Computed values

Zr3Nb2Sn3B (P63/mcm), pair: Nb Zr | PET-MAD, in a cluster expansion on structures that the potential relaxed and DFT didn't | disordering temperature T_dis (MLIP-CE): 1638 K | cluster-expansion antisite content at 1000 K based on a machine-learning force field: 12.6 % | chemical ordering energy from a cluster expansion fitted to a machine-learning potential: 56 meV atom⁻¹
MgPd2Sn (Fm-3m, no. 225), pair: Mg Sn | PET-MAD, in a cluster expansion on structures that the potential relaxed and DFT didn't | disordering temperature T_dis (MLIP-CE): 2190 K | onset temperature of the fully disordered phase (ML-potential cluster expansion): 2220 K | cluster-expansion antisite content at 1000 K based on a machine-learning force field: 0.1 % | chemical ordering energy from a cluster expansion fitted to a machine-learning potential: 77 meV atom⁻¹
Zr2TiSb (I-4, no. 82), pair: Ti Zr | PET-MAD, in a cluster expansion on structures that the potential relaxed and DFT didn't | disordering temperature T_dis (MLIP-CE): 294 K | onset temperature of the fully disordered phase (ML-potential cluster expansion): 2371 K | cluster-expansion antisite content at 1000 K based on a machine-learning force field: 51.6 % | chemical ordering energy from a cluster expansion fitted to a machine-learning potential: 15 meV atom⁻¹
LaZn2Al2 (I4/mmm, no. 139), pair: Al Zn | PET-MAD, in a cluster expansion on structures that the potential relaxed and DFT didn't | disordering temperature T_dis (MLIP-CE): 880 K | cluster-expansion antisite content at 1000 K based on a machine-learning force field: 23.6 % | chemical ordering energy from a cluster expansion fitted to a machine-learning potential: 43 meV atom⁻¹
Bi2SnTe4 (R-3m, no. 166), pair: Bi Sn | PET-MAD, in a cluster expansion on structures that the potential relaxed and DFT didn't | disordering temperature T_dis (MLIP-CE): 370 K | onset temperature of the fully disordered phase (ML-potential cluster expansion): 1410 K | cluster-expansion antisite content at 1000 K based on a machine-learning force field: 57.1 % | chemical ordering energy from a cluster expansion fitted to a machine-learning potential: 10 meV atom⁻¹
B1 PbTe | PET-MAD, in a cluster expansion on structures that the potential relaxed and DFT didn't (remark: or higher) | disordering temperature T_dis (MLIP-CE): 4000 K | onset temperature of the fully disordered phase (ML-potential cluster expansion): 4000 K